DFT results

Within PET-OMat-S (machine-learned potential), Sr2FeWO6 (Fm-3m) (remark: without LO-TO splitting) is found to have a maximum zone-center phonon frequency (no LO-TO splitting) of 770 1/cm.
Within r2SCAN, rhombohedral AlB4N5 (R3m, No. 160) (+0.5% equibiaxial strain in (0001)) (remark: without LO-TO splitting) is found to have a maximum zone-center phonon frequency (no LO-TO splitting) of 1263 1/cm.
Within HSE06, tetragonal hafnium titanium indium boride (HfTi2InB) (P4/mmm, No. 123) (remark: without LO-TO splitting) is found to have a maximum zone-center phonon frequency (no LO-TO splitting) of 695 1/cm.
Within HSE06, LaLuZrGa2 (I-4m2) (at 4 GPa) (remark: without LO-TO splitting) is found to have a maximum zone-center phonon frequency (no LO-TO splitting) of 230 1/cm.
Within PBEsol, Rb2TiBr4Cl2 (I4/mmm) (remark: without LO-TO splitting) is found to have a maximum zone-center phonon frequency (no LO-TO splitting) of 343 1/cm.
hexagonal CaCdAsH (P6_3mc, No. 186) was studied in SevenNet-0 (machine-learned potential) (remark: without LO-TO splitting), where its maximum zone-center phonon frequency (no LO-TO splitting) equals 1145 1/cm.
Within rVV10, trigonal Hf4SSe7 (P3m1, No. 156) (remark: without LO-TO splitting) is found to have a maximum zone-center phonon frequency (no LO-TO splitting) of 289 1/cm.
tetragonal lead diselenide (I4/mcm, No. 140) (+1.5% equibiaxial strain in (001)) was studied in GFN1-xTB (tight binding) (remark: without LO-TO splitting), where its maximum zone-center phonon frequency (no LO-TO splitting) equals 296 1/cm.